Computed values

DFT (r2SCAN) gives tetragonal SrAg2GaSi [I4mm, no. 107] a heat of formation of -0.3 eV atom⁻¹.

hybrid DFT (HSE06) predicts that substitutional silver on the zinc site (site 2 of 2) in β-zinc diphosphide (1 in 16) (remark: doubtful) has a substitutional energy of 1.6 eV.